DFT results

r2SCAN+D3(BJ) predicts that a two-dimensional (2D) nanosheet of ordered W₀.₅Mo₀.₅S₁.₅Se₀.₅ [Cm] (number of layers: 2) has a theoretical smallest direct gap of 1.405 eV.
HSE06 hybrid DFT predicts that the (1 1 0) cubic GaN surface (4.8 Å thin film) has a theoretical smallest direct gap of 2.739 eV. When bulk GaN (zincblende, F-43m) is measured, the band gap is 3.3 eV (low temperature).